According to r²SCAN, Mn5Ga2Ge in No. 119 (-1% biaxial strain in the (001) plane) (remark: not the ground state) has a density of states within about 0.4 eV of the Fermi energy of 0.679 states/eV per atom, a maximum site-projected spin moment of 3.843 Bohr magnetons, a strain-induced change in total energy of 1.067 meV atom⁻¹ and a mean in-plane stress (negative in compression) of -1.257 GPa.